First-principles data

Formula; System; Theory; Remark; Mean phonon relaxation rate due to defect scattering at 2 THz [ns⁻¹]; Mean phonon relaxation rate due to defect scattering at 3 THz [ns⁻¹]; Mean phonon relaxation rate due to defect scattering at 4 THz [ns⁻¹]; Mean phonon relaxation rate due to defect scattering at 6 THz [ns⁻¹]; Mean phonon relaxation rate due to defect scattering at 8 THz [ns⁻¹]; Mean phonon relaxation rate due to defect scattering at 12 THz [ns⁻¹]
4H-carborundum; germanium substituting for silicon, 4H polytype, Si(h) site, q = 0, defect concentration 1×10²⁰ cm⁻³; HSE06 (partly with r2SCAN force constants) + T-matrix and Boltzmann transport; the same calculation in r2SCAN missed its lab check; 0.22; 1.4; 7.1; 170; 110; 57